When zinc-site copper in tetragonal magnesium zinc selenide (MgZnSe2) in P-4m2 (chemically ordered alloy) is calculated with DD-RSH-CAM (remark: this charge state isn't settled), the distance from the Cu atom to its nearest neighbour, Se (charge +1) is 2.40 Å, the displacement of the Cu atom from the lattice site (charge +1) is 0.10 Å, the distance from the Cu atom to its nearest neighbour, Se (charge 0) is 2.44 Å, the displacement of the Cu atom from the lattice site (charge 0) is 0.01 Å, the distance from the Cu atom to its nearest neighbour, Se (charge -1) is 2.47 Å and the displacement of the Cu atom from the lattice site (charge -1) is 0.01 Å.